Simulation summary

MgHfPtZn in F-43m (at 10 gigapascals) was studied in DFT (r2SCAN), where its density of states within about 0.2 eV of the Fermi level equals 0.393 states/eV per atom and its mean Fermi velocity equals 4.396 10⁵ m/s. Within DFT-PBEsol, Na4AlInI6 in C2/m (remark: doubtful: it relaxed to a cell whose proportions differ from the given one's by over 8%) is found to have a mean electronic relative permittivity of 5.294 and a long-wavelength refractive index (mean over directions) of 2.301. Within DFT-PBEsol, La2InS4Cl in C2/m is found to have a volume of 22.7 Å³ per atom. Within hybrid DFT (HSE06), Rb2AgTlI4 in P2/m is found to have a mean distance from the Ag site to its 6 nearest neighbours of 3.335 Å. GeSi5 in Imm2 was studied in PET-MAD-S 1.6 (machine-learned potential), where its mean lattice thermal conductivity at 300 K equals 64.03 W/(m K) and its mean lattice thermal conductivity at 300 K with a single isotope of each element equals 70.56 W/(m K). Within DFT-PBEsol, CaAgZn2 in R-3m is found to have an elastic Debye temperature of 234.2 K. In experiments on GeSSe (β), the density is 3.6 g/cm³ (after shock compression). Within DFT (r2SCAN), GeSSe in I2_12_12_1 is found to have a lattice constant a of 5.708 Å, a lattice constant b of 5.915 Å, a lattice constant c of 9.296 Å, a density of 3.887 g/cm³ and a mean distance to the nearest neighbour of 2.279 Å. Within hybrid DFT (HSE06), AgAlSiO4 in I-4 is found to have a theoretical band gap of 3.98 eV.